Calculated properties

- Ta2MoB2 (P4/mbm): r2SCAN meta-GGA elastic constant C11 611 GPa, elastic constant C12 122 GPa, elastic constant C13 158 GPa, elastic constant C33 545 GPa, elastic constant C44 228 GPa, elastic constant C66 191 GPa
- YIrAl4Si2 (P4/mmm): r2SCAN meta-GGA imaginary part of the interband dielectric function at 0.5 eV 36, imaginary part of the interband dielectric function at 0.75 eV 40, imaginary part of the interband dielectric function at 1 eV 34, imaginary part of the interband dielectric function at 1.25 eV 29, imaginary part of the interband dielectric function at 1.5 eV 28, imaginary part of the interband dielectric function at 2 eV 24
- RhPSe (P213): r2SCAN meta-GGA minimum phosphorus–selenium bond distance d_min 2.31 Å, minimum rhodium–phosphorus bond distance d_min 2.37 Å
- In2BiTe (Cmcm): HSE06 hybrid DFT calculated band gap with SOC 0.00 eV
- Na2UPu2S6 (C2/m): r2SCAN+rVV10 V/N 25 A^3/atom
- ZnGa8 (I4/mmm): r2SCAN meta-GGA minimum Ga–Ga interatomic distance 2.67 Å, minimum Zn–Zn interatomic distance 2.67 Å
- Zr2BBr2 (R-3m): r2SCAN+rVV10 EFG tensor eigenvalue V_zz for Zr 0.39 ×10²¹ V/m², Zr-site field-gradient asymmetry parameter 0.00, Zr quadrupolar coupling constant C_Q (absolute value) 1.65 MHz, maximum zirconium nuclear quadrupole resonance (NQR) frequency 0.496 MHz, EFG tensor eigenvalue V_zz for B 0.06 ×10²¹ V/m², B-site field-gradient asymmetry parameter 0.00
- MnPdTe6 (R-3): r2SCAN+rVV10 calculated bandgap 0.0 eV
- La4Mg3Co (P4/mmm): r2SCAN meta-GGA 5d orbital population per La atom (occupied states) 2.7, band center ε_5d − E_F of occupied La states -1.29 eV, 4f orbital population per La atom (occupied states) 0.1, band center ε_4f − E_F of occupied La states -0.83 eV, 3d orbital population per Co atom (occupied states) 7.7, band center ε_3d − E_F of occupied Co states -1.96 eV
- LuYO3 (P63/mmc): r2SCAN with spin–orbit coupling SOC-corrected r2SCAN band gap 3.57 eV
- MgInAlF6 (P312): r2SCAN meta-GGA m_h* (ab plane) 2.1 m0, effective hole mass along the crystallographic c axis 1.4 m0
- Sc6RhZn2 (Immm): r2SCAN meta-GGA average Bader volume per Sc atom 15.4 Å^3, average Bader volume per Rh atom 38.0 Å^3, average Bader volume per Zn atom 26.2 Å^3
- YPd8Ag2 (C2/m): r2SCAN meta-GGA formation enthalpy -0.3 eV atom⁻¹
- Sr2Ru2P2N (C2/m): r2SCAN meta-GGA maximum ρλ over the transport axes 53.7 ×10⁻¹⁶ Ω m²
- C12H12Cl2N2O4S (P-1): r2SCAN+rVV10 2p orbital population per N atom (occupied states) 4.0, mean energy of the filled nitrogen 2p states measured from the valence band edge -7.35 eV, 3p orbital population per S atom (occupied states) 1.2, mean energy of the filled sulfur 3p states measured from the valence band edge -5.71 eV, 3p orbital population per Cl atom (occupied states) 5.0, mean energy of the filled chlorine 3p states measured from the valence band edge -3.17 eV
- Ba2La3Te6 (C2/m): r2SCAN+rVV10 D(E_F) with spin-orbit interaction 0.34 per eV per atom